Simulation summary

CsScCl3 (space group P63/mmc); r2SCAN+rVV10; density: 3.38 g/cm3; energy relative to the most stable decomposition products: 4 meV per atom; E_coh: 4.16 eV atom⁻¹; DOS at E_F: 0.24 per eV per atom
AsTa2 (space group P63/mmc); r2SCAN+rVV10; magnetization M: 0.00 μ_B/atom
O7ThV2 (space group R-3m); r2SCAN+U; density: 3.22 g/cm3; energy relative to the most stable decomposition products: 21 meV per atom; vs expt.: O7ThV2 (α): density = 4.6 g/cm³
CrTiCl6 (space group R3); r2SCAN+U; maximum magnetic moment on an individual atom: 2.75 μ_B; magnetisation μ_0M: 0.00 T; energy gain of the FM state over the most stable alternative spin configuration: -2 meV per magnetic atom
chalcopyrite ZnSnP2 (space group I-42d); DFT (r2SCAN); heat of formation: -0.28 eV atom⁻¹; vs expt.: formation enthalpy = -86.6 kJ/mol
Cr3F12Li4 (space group P-1); r2SCAN+U; density: 3.52 g/cm3; energy relative to the most stable decomposition products: 1 meV per atom
N5SiTh2Y (space group Pna21), gap: G0W0, wavelength: 589, thickness: 500; r2SCAN with independent particles and G0W0's gap; polarization anisotropy of the absorption onset: 0.19 eV; α at λ = 589 nm: 0.00 per μm; maximum theoretical power conversion efficiency (PCE) of a solar absorber layer 500 nm thick: 2.9 %; high-frequency dielectric constant ε_∞ in the independent-particle approximation: 6.99; Abbe's number: 15.5
C10Cl4S4 (space group P-1); r2SCAN+D4; volume: 17.4 Å^3/atom
sodium hexafluoroantimonate (NaSbF6) (space group P312); hybrid DFT (HSE06); magnetization M: 0.00 μ_B/atom
barium cadmium tantalate (Ba3CdTa2O9) (space group P-3m1); DFT (r2SCAN); density: 7.84 g/cm3; energy relative to the most stable decomposition products: -49 meV per atom; E_coh: 6.31 eV atom⁻¹
sodium ferrate (Na2FeO4) (space group Fd-3m); DFT (PBE); maximum magnetic moment on an individual atom: 1.09 μ_B; magnetisation μ_0M: 0.00 T; energy gain of the FM state over the most stable alternative spin configuration: -60 meV per magnetic atom
AgCaP (space group P-62m); hybrid DFT (HSE06); calculated band-gap energy: 0.15 eV
CuLaSb (space group P63/mmc); DFT (r2SCAN); bulk modulus K: 79 GPa
spinel Lu2MgSe4; r2SCAN+rVV10; heat of formation: -1.92 eV atom⁻¹
CuMoO6Ta (space group R3); DFT (r2SCAN); calculated band-gap energy: 0.62 eV
Cd2N3Ti4 (space group P-3m1); DFT (r2SCAN); heat of formation: -1.36 eV atom⁻¹
V2(PO4)F (space group I41/amd); DFT (r2SCAN); current spin polarization along the optimal direction: 0.0 %; maximal altermagnetic spin-splitting energy: 0.00 eV; average altermagnetic spin splitting: 0.000 eV; stabilization energy of the best altermagnetic state over the best non-altermagnetic state: 0.0 meV per magnetic atom
AsCo4Fe3 (space group Im-3m); DFT (PBE); magnetization M: 1.87 μ_B/atom
LiCu2TaSe4 (space group P-42m); hybrid DFT (HSE06); magnetization M: 0.00 μ_B/atom
SrCoGe2O6 (space group R3); PET-OMat, harmonic, on a structure that the potential relaxed and DFT didn't; lowest zone-center optical phonon frequency (MLIP, imaginary shown as negative): 98 cm^-1; MLIP highest zone-center phonon frequency without the non-analytical correction: 608 cm^-1; phonon ω_min over cell-doubling q (ML potential, < 0 if imaginary): 50 cm^-1; frequency of the most unstable phonon mode with a machine-learned interatomic potential (negative, or 0 if all modes are stable): 0 cm^-1; MLIP maximum phonon frequency: 639 cm^-1; first moment of the normalised phonon DOS from a machine-learned potential: 348 cm^-1
MgAgSb (space group I-4c2); DFT (r2SCAN); heat of formation: -0.26 eV atom⁻¹
Li2O3Tc (space group C2/m), double counting: following, kelvin: 600; PBEsol+DMFT at 600 K, paramagnetic; charge gap of the paramagnetic DMFT solution: 0.0 eV; mass enhancement m*/m from DFT+DMFT: 2.9; γ_DMFT per f.u.: 18.5 mJ/(mol K²); maximum persistent local moment μ_loc (one Cartesian component, paramagnetic DMFT): 1.0 μ_B; maximum instantaneous local moment along a single axis (DMFT): 1.92 μ_B
Cd3Cl2Te2 (space group I213); r2SCAN+rVV10; heat of formation: -0.83 eV atom⁻¹
Ag6Se3Tl (space group P63/m); DFT (PBE); magnetization M: 0.00 μ_B/atom